Calculated properties

* bare (111)-oriented rhodium surface, surface Rh atom (bonded to 9 Rh, and to P of the adsorbate; 0.1 Å above the adsorbate-free surface's top heavy atom) beside reacted PH3 (split into HP (on Rh) and 2 × H (on Rh)), adsorption density 1.01 nm⁻²: r²SCAN ΔSCF on r²SCAN+rVV10 geometries (remark: its lab check passed, but had no case like this; other products may be lower) core-level Rh 3d5/2 binding energy (from the Fermi level, calibrated to one measured line) 307.12 eV, core-level Rh 3d5/2 binding-energy shift (relative to the substrate's own line) -0.10 eV, initial-state part of the Rh 3d5/2 shift (relative to the substrate's own line) -0.32 eV, final-state (screening) part of the Rh 3d5/2 shift (relative to the substrate's own line) 0.22 eV